Calculated properties

At the DFT (r2SCAN) level, BaB6 in Pm-3m, No. 221 shows a shear modulus of elasticity of 139 GPa and an elastic modulus (E) of 319 GPa. In the lab, BaB6 (Pm-3m) shows a Young's modulus of 385 GPa (CaB6 type).

At the DFT (r2SCAN) level, Gd4O5Se in P-3m1, No. 164 shows a largest atom-resolved magnetic moment of 6.85 μB, a spontaneous magnetization of 0.00 T and an energy gain of the FM state over the most stable alternative spin configuration of -4 meV per magnetic atom.

At the hybrid DFT (HSE06) level, SnBr2 in Pnnm shows a computed direct band gap of 2.31 eV. Measurements on SnBr2 (Pnma) find a band gap of 3.4 eV.

At the DFT (r2SCAN) level, Lu7Pt3 in P63mc, No. 186 shows an atomic volume of 24.6 A^3/atom.

According to DFT (r2SCAN), Ca2LuCu4 in R-3m, No. 166 has a computed bandgap energy of 0.00 eV.

At the DFT (r2SCAN) level, HoNiAl2 in Cmcm, No. 63 shows a formation enthalpy of -0.69 eV/atom.

At the DFT (r2SCAN) level, Ti3Sb in Pm-3m, No. 221 shows a magnetic moment per atom of 0.00 μ_B/atom.

According to r2SCAN+rVV10, CsAlTe2 in C2/c, No. 15 has a computed direct band gap of 2.70 eV.